First-principles data

r2SCAN with spin-orbit coupling in second variation gives manganese gallium silicide (Mn5Ga2Si) in I4/mmm an orbital moment of the most magnetic atom in r2SCAN of 0.007 μB.

r2SCAN with spin-orbit coupling in second variation gives the Fe-Co-Ni compound FeCo3Ni3 in I4mm an orbital moment of the most magnetic atom in r2SCAN of 0.040 μB.

r2SCAN with spin-orbit coupling in second variation predicts that MnNi6As in Fm-3m has an orbital moment of the most magnetic atom in r2SCAN of 0.012 μB.